Computed values

the fcc Rh(111) / 4 atomic planes of bcc Ta(110) / fcc Rh(111) junction, listed from the bottom up, matched at 11:9:11 surface cells, strained by up to 0.4%, each crystal's close-packed rows turned from the last one's by 5° then 5°, the two leads aligned by r²SCAN (remark: an idealized interface) → Bader charge transfer per unit area, bottom Rh (positive when this Rh donates electrons) -6.3 e/nm², Bader net charge per nm² of interface, Ta 12.7 e/nm², net charge per unit area of the top Rh from Bader analysis -6.3 e/nm²
fcc Rh(111) / Si-terminated fluorite CoSi2(111) junction, written bottom/top, 13:7 surface unit cells matched, mismatch strain up to 1.3%, each crystal twisted by 5° from the previous one (close-packed rows) by r²SCAN (remark: an idealized interface) → Bader charge transfer per unit area, bottom Rh (positive when this Rh donates electrons) -5.8 e/nm², net charge per unit area of the upper CoSi2 from Bader analysis 5.8 e/nm²
fcc Rh(111) / fcc Ir(111) interface, bottom-up, ≤ 0.6% lattice strain, aligned close-packed directions by r²SCAN (remark: an idealized interface) → Bader charge transfer per unit area, bottom Rh (positive when this Rh donates electrons) 0.5 e/nm², net charge per unit area of the top Ir from Bader analysis -0.5 e/nm²
melt-quenched TiN film of about 5 Å thickness between two fcc Rh(111) crystals, most stable of 3 small sampled cells, bottom-to-top order, close-packed rows aligned, the two electrodes aligned by r²SCAN (remark: a learned potential made the glass; the film has reacted with the leads) → Bader charge transfer per unit area, bottom Rh (positive when this Rh donates electrons) -4.8 e/nm², net charge per unit area of the TiN from Bader analysis 5.8 e/nm², net charge per unit area of the top Rh from Bader analysis -1.0 e/nm²
Rh/TaN/Rh trilayer of fcc Rh(111) and Ta-terminated rock-salt TaN(111), 15 atomic planes thick, stack listed bottom to top, 4:3:4 surface unit cells, maximum strain 0.1%, twist between close-packed rows of successive crystals 30° then 30°, leads twinned by r²SCAN (remark: an idealized interface; a lower structure may exist) → Bader charge transfer per unit area, bottom Rh (positive when this Rh donates electrons) -6.9 e/nm², net charge per unit area of the TaN from Bader analysis 13.8 e/nm², net charge per unit area of the top Rh from Bader analysis -6.9 e/nm²
melt-quenched Ta3SiN2 film of about 10 Å thickness between two fcc Rh(111) crystals, most stable of 3 small sampled cells, bottom-to-top order, close-packed rows aligned, the two electrodes aligned by r²SCAN (remark: a learned potential made the glass) → Bader charge transfer per unit area, bottom Rh (positive when this Rh donates electrons) -6.7 e/nm², net charge per unit area of the Ta3SiN2 from Bader analysis 13.0 e/nm², net charge per unit area of the top Rh from Bader analysis -6.3 e/nm²